First-principles data

Within r2SCAN+rVV10, the platinum palladium selenide PtPdSe4 (P21/c) (+3% biaxial strain parallel to (001)) is found to have a longest Pd–neighbour distance in the first coordination sphere of 2.489 angstrom and a relative change in the (001) interplanar spacing of -5.076 %.